First-principles data

Formula & Space group & System & Functional & Density [g/cm^3] & Average nearest-neighbour interatomic distance [angstrom] & a [angstrom] & Lattice constant c [angstrom] & Average nearest-neighbor distance around Ti (CN = 2) [angstrom] & Average nearest-neighbor distance around Zr (CN = 2) [angstrom] \\
\hline
ZrTiCl2F2 & P-6m2 & 1 + 1 superlattice & LDA & 3.443 & 2.124 & 4.149 & 8.021 & 1.970 & 2.041 \\